Simulation summary

Formula & Space group & Method & Result \\
\hline
Hf2Mn3Nb & No. 38 & r²SCAN & number of electrons in occupied 5d states per Hf atom 3.1; mean energy of the filled hafnium 5d states measured from the Fermi level -1.68 eV; number of electrons in occupied 4d states per Nb atom 4.5; mean energy of the filled niobium 4d states measured from the Fermi level -1.93 eV; number of electrons in occupied 3d states per Mn atom 5.6; mean energy of the filled manganese 3d states measured from the Fermi level -2.66 eV \\
CaP2SrZn & No. 36 & HSE & theoretical lowest direct bandgap 1.83 eV; theoretical SOC-corrected band gap 1.55 eV \\
PdAgSn2 & P-3m1 & r²SCAN & theoretical SOC-corrected band gap 0.00 eV \\
ZrW3Fe8 & P3m1 & r²SCAN & magnetization 1.43 T; spin polarization at EF 39 % \\